{"formula": "Tl2Zn3RuF12", "sg": "#166", "xc": "r²SCAN", "volume [Å³ per atom]": 15.7}
{"formula": "Y3InO", "sg": "#221", "xc": "r²SCAN", "volume [Å³ per atom]": 21.7}